Calculated properties

DFT (r2SCAN) gives ZrTiMo (space group Imma, no. 74) a mean atomic volume of 18 Å3/atom.